Computed values

Formula, Case, Method, Remark, "Lowest-energy removal cost among the sites examined, any ligands taken off the surface [eV]"
H-saturated Si(110) (one H bonded to each top Si atom) after 9.6 H per nm² has been adsorbed, "removal of one surface atom as SiH3(g), surface area of 1.25 nm² per cell", HSE06//r2SCAN+rVV10, "not checked against measurements; a rebuilt layer, which a real surface needn't reach; an upper bound", 3.16
"initially bare Cu(111), after adsorbing 4.6 I per nm²", "removal of one surface atom as CuI2(g), 0.66 nm² cell", rev-vdW-DF2//r2SCAN+rVV10, not checked against measurements; an upper bound, 4.74
"Al(100) surface carrying 3.1 adsorbed hydrogen atoms per nm², with no termination before adsorption", "removal of one surface atom as AlH3(g), surface area of 1.27 nm² per cell", RPBE//r2SCAN+rVV10, not checked against measurements; an upper bound, 1.25
"Si0.5Ge0.5(100)-(2×1), with one H on each dimer atom, after replacing 3.3 H per nm² by Br", "removal of one surface atom as GeBr4(g), 1.23 nm² cell", rev-vdW-DF2//r2SCAN+rVV10, not checked against measurements; an upper bound; one random arrangement of the alloy, 7.02
"initially bare monoclinic HfO2(-111), after replacing 3.1 O per nm² by 2 Cl each", "removal of one surface atom as HfCl4(g), 1.31 nm² cell", RPBE//r2SCAN+rVV10, not checked against measurements; an upper bound, 1.78
"initially bare amorphous Al2O3, after adsorbing 7.2 HCl per nm²", "removal of one surface atom as AlCl3(g), 1.11 nm² cell", rev-vdW-DF2//r2SCAN+rVV10, "not checked against measurements; a rebuilt layer, which a real surface needn't reach; an upper bound; one patch of a glass that a learned potential made", 1.97